Simulation summary

Crystal & Symmetry & Case & Method & Formation energy [eV] \\
\hline
La2 O6 Pd1 Zn1 & R$\bar{3}$, rhombohedral & Pd$_{La}^{0}$ defect, 30-atom cell, μ$_i$ = μ$_i$(pure element) & DFT-PBEsol & 9.76 \\